DFT results

Calculations on the initial uptake of bis(ethylcyclopentadienyl)ruthenium after the inhibitor hexamethyldisilazane (100 Pa; a layer with a one-molecule gap in each cell wherever it stays, which leaves SiOCH with none) on clean Ru(0001) vs. methylated amorphous SiO<sub>2</sub> as a proxy for SiOCH, with Si-CH<sub>3</sub> and OH densities of 2.8 and 1.4 nm⁻² (precursor at 10 Pa) with transition-state theory on optB88-vdW//r2SCAN+rVV10 (no better than guessing on published processes) (remark: r2SCAN+rVV10 missed its lab check on sticking probabilities; first steps on ideal surfaces, not a film's selectivity; one patch of a glass that a learned potential made; the slab may have a lower form; this approach missed its lab check on selectivity; uptake on Ru(0001) may be too high; uptake on SiOCH may be too high) yield a log10 of the Ru(0001)/SiOCH uptake rate ratio at 250 °C of 14.7 and a log10 of the Ru(0001)/SiOCH uptake rate ratio at 350 °C of 12.4.